Simulation summary

According to MACE-MPA-0 (machine-learned potential), HfZrTi2O8 (P422) (remark: without LO-TO splitting) has a highest-frequency Γ mode without LO–TO splitting of 716 cm^-1. At the DFT-PBE level, PbZrO3 (P4mm) (remark: without LO-TO splitting) shows a highest-frequency Γ mode without LO–TO splitting of 536 cm^-1.